Simulation summary

Task: estimate the the study of a defect (r²SCAN, against HSE06's band edges) result for the Liᵢ defect in Sn₂BeMgP₄ [No. 82].
Answer: defect formation enthalpy at mid-gap EF under the growth conditions most favourable to the defect 0.57 eV and midgap interstitial formation energy E_form relative to the elemental phase -0.64 eV

Task: estimate the the study of a defect (r²SCAN+rVV10, against HSE06's band edges) result for Ti on Sn's site in MgBeSn2As4 [I-4].
Answer: defect formation enthalpy at mid-gap EF under the growth conditions most favourable to the defect 1.43 eV and ΔHf of the defect at EF = E_VBM + Eg/2 on its energetically preferred site, in its most favorable growth limit 1.43 eV

Q: What does the study of a defect (r²SCAN, against HSE06's band edges) give for the Pt_Sc defect in Hf₃Sc₄O₁₂ [No. 2]?
A: The defect formation enthalpy at mid-gap EF under the growth conditions most favourable to the defect is 1.80 eV.

Task: estimate the the study of a defect (r²SCAN+rVV10, against HSE06's band edges) result for the Zn_In defect in ordered InSb₀.₅As₀.₅ [No. 115].
Answer: defect formation enthalpy at mid-gap EF under the growth conditions most favourable to the defect 0.35 eV

Task: estimate the the study of a defect (r²SCAN+rVV10, against HSE06's band edges) result for P on S's site in Ge2SeS [Pmc21].
Answer: defect formation enthalpy at mid-gap EF under the growth conditions most favourable to the defect 0.56 eV

Q: What does the study of a defect (r²SCAN+rVV10, against HSE06's band edges) give for the Hᵢ defect in ordered InAs₀.₇₅P₀.₂₅ [No. 215]?
A: The defect formation enthalpy at mid-gap EF under the growth conditions most favourable to the defect is 1.31 eV.

Q: What does the study of a defect (r²SCAN, against HSE06's band edges) give for Sc on P's site in MgP2 [Pna21]?
A: The defect formation enthalpy at mid-gap EF under the growth conditions most favourable to the defect is 4.31 eV and the ΔHf of the defect at EF = E_VBM + Eg/2 on its energetically preferred site, in its most favorable growth limit is 4.31 eV.

Q: What does the study of a defect (r²SCAN+rVV10, against HSE06's band edges) give for As on Se's site in Ag2HgGeSe2S2 [C2]?
A: The defect formation enthalpy at mid-gap EF under the growth conditions most favourable to the defect is 0.74 eV.

Task: estimate the the study of a defect (r²SCAN, against HSE06's band edges) result for the Mgᵢ defect in MoCa₃O₆ [No. 148].
Answer: defect formation enthalpy at mid-gap EF under the growth conditions most favourable to the defect -0.78 eV and midgap interstitial formation energy E_form relative to the elemental phase -3.45 eV

Task: estimate the the study of a defect (r²SCAN+rVV10, against HSE06's band edges) result for the Fᵢ defect in SnMgAsP [No. 24].
Answer: defect formation enthalpy at mid-gap EF under the growth conditions most favourable to the defect 1.57 eV and midgap interstitial formation energy E_form relative to the elemental phase -3.63 eV

Q: What does the study of a defect (r²SCAN+rVV10, against HSE06's band edges) give for the Sn_Se defect in ordered Sb₂Se₂.₆₂₅S₀.₃₇₅ [No. 2]?
A: The defect formation enthalpy at mid-gap EF under the growth conditions most favourable to the defect is 1.38 eV.

Task: estimate the the study of a defect (r²SCAN, against HSE06's band edges) result for the Co_Zn defect in BeZn₃Se₄ [No. 215].
Answer: defect formation enthalpy at mid-gap EF under the growth conditions most favourable to the defect 0.04 eV

Task: estimate the the study of a defect (r²SCAN, against HSE06's band edges) result for the Znᵢ defect in In₄ZnP₄S [No. 160].
Answer: defect formation enthalpy at mid-gap EF under the growth conditions most favourable to the defect 0.90 eV and midgap interstitial formation energy E_form relative to the elemental phase 0.90 eV

Task: estimate the the study of a defect (r²SCAN+rVV10, against HSE06's band edges, with one trapped carrier's self-interaction removed) result for the As_Se defect in ordered CdTe₀.₅Se₀.₅ [No. 115].
Answer: defect formation enthalpy at mid-gap EF under the growth conditions most favourable to the defect 0.68 eV

Q: What does the study of a defect (r²SCAN, against HSE06's band edges) give for interstitial Zn in β-Y2Si2O7 [C2/m]?
A: The defect formation enthalpy at mid-gap EF under the growth conditions most favourable to the defect is 2.19 eV and the midgap interstitial formation energy E_form relative to the elemental phase is 2.19 eV.

Task: estimate the the study of a defect (r²SCAN, against HSE06's band edges) result for the Auᵢ defect in BiLa₃O₆ [No. 148].
Answer: defect formation enthalpy at mid-gap EF under the growth conditions most favourable to the defect 2.56 eV and formation energy of interstitial Au at mid-gap, referenced to elemental Au 2.56 eV

Q: What does the study of a defect (r²SCAN, against HSE06's band edges) give for Mn on V's site in TiV2O7 [Pa-3]?
A: The defect formation enthalpy at mid-gap EF under the growth conditions most favourable to the defect is 1.71 eV.

Task: estimate the the study of a defect (r²SCAN+rVV10, against HSE06's band edges) result for the Ru_As defect in AsS₂ [No. 4].
Answer: defect formation enthalpy at mid-gap EF under the growth conditions most favourable to the defect 2.26 eV

Task: estimate the the study of a defect (r²SCAN, against HSE06's band edges) result for the Nᵢ defect in TaBiO₄ [No. 52].
Answer: defect formation enthalpy at mid-gap EF under the growth conditions most favourable to the defect 4.67 eV and midgap interstitial formation energy E_form relative to the elemental phase 3.64 eV

Task: estimate the the study of a defect (r²SCAN, against HSE06's band edges) result for Sb on Te's site in Al2SiTe [I-42d].
Answer: defect formation enthalpy at mid-gap EF under the growth conditions most favourable to the defect 0.47 eV

Task: estimate the the study of a defect (r²SCAN, against HSE06's band edges) result for interstitial F in Ca4Bi6O13 [Amm2].
Answer: defect formation enthalpy at mid-gap EF under the growth conditions most favourable to the defect 0.68 eV and midgap interstitial formation energy E_form relative to the elemental phase -3.02 eV

Task: estimate the the study of a defect (r²SCAN, against HSE06's band edges) result for the Zn_In defect in chalcopyrite InCuS₂ [No. 122].
Answer: defect formation enthalpy at mid-gap EF under the growth conditions most favourable to the defect 0.23 eV

Task: estimate the the study of a defect (r²SCAN, against HSE06's band edges) result for the Fᵢ defect in TaAlO₄ [No. 12].
Answer: defect formation enthalpy at mid-gap EF under the growth conditions most favourable to the defect 1.24 eV and formation energy of interstitial F at mid-gap, referenced to elemental F -1.67 eV

Q: What does the study of a defect (r²SCAN+rVV10, against HSE06's band edges) give for the Ca_Sc defect in Sc₂GeSe₄ [No. 227]?
A: The defect formation enthalpy at mid-gap EF under the growth conditions most favourable to the defect is -0.14 eV.

Task: estimate the the study of a defect (r²SCAN, against HSE06's band edges, with one trapped carrier's self-interaction removed) result for the Sb_Ti defect in Ti₃Zn₂O₈ [No. 212].
Answer: defect formation enthalpy at mid-gap EF under the growth conditions most favourable to the defect -0.77 eV and ΔHf of the defect at EF = E_VBM + Eg/2 on its energetically preferred site, in its most favorable growth limit -0.77 eV

Q: What does the study of a defect (r²SCAN, against HSE06's band edges, with one trapped carrier's self-interaction removed) give for the Y_Ti defect in orthorhombic TiCaO₃ [No. 62]?
A: The defect formation enthalpy at mid-gap EF under the growth conditions most favourable to the defect is 1.43 eV and the ΔHf of the defect at EF = E_VBM + Eg/2 on its energetically preferred site, in its most favorable growth limit is 1.43 eV.

Task: estimate the the study of a defect (r²SCAN, against HSE06's band edges) result for the Bi_Ti defect in Ti₂CaO₅ [No. 59].
Answer: defect formation enthalpy at mid-gap EF under the growth conditions most favourable to the defect 2.22 eV and ΔHf of the defect at EF = E_VBM + Eg/2 on its energetically preferred site, in its most favorable growth limit 2.22 eV

Q: What does the study of a defect (r²SCAN, against HSE06's band edges) give for the Li_Bi defect in Bi₂BaO₆ [No. 162]?
A: The defect formation enthalpy at mid-gap EF under the growth conditions most favourable to the defect is 2.71 eV.

Task: estimate the the study of a defect (r²SCAN, against HSE06's band edges) result for the Fᵢ defect in Ti₄Sr₃BaO₁₂ [No. 107].
Answer: defect formation enthalpy at mid-gap EF under the growth conditions most favourable to the defect 2.74 eV and midgap interstitial formation energy E_form relative to the elemental phase -0.63 eV

Q: What does the study of a defect (r²SCAN+rVV10, against HSE06's band edges, with one trapped carrier's self-interaction removed) give for the Ag_Mg defect in ordered Mg₀.₂₅Cd₀.₇₅Te [No. 215]?
A: The defect formation enthalpy at mid-gap EF under the growth conditions most favourable to the defect is 0.30 eV.

Q: What does the study of a defect (r²SCAN, against HSE06's band edges) give for Tl on Be's site in zinc-blende BeS [F-43m]?
A: The defect formation enthalpy at mid-gap EF under the growth conditions most favourable to the defect is 2.06 eV.

Task: estimate the the study of a defect (r²SCAN, against HSE06's band edges, with one trapped carrier's self-interaction removed) result for Cd on In's site in InAlN2 [Pna21].
Answer: defect formation enthalpy at mid-gap EF under the growth conditions most favourable to the defect 2.15 eV and ΔHf of the defect at EF = E_VBM + Eg/2 on its energetically preferred site, in its most favorable growth limit 2.15 eV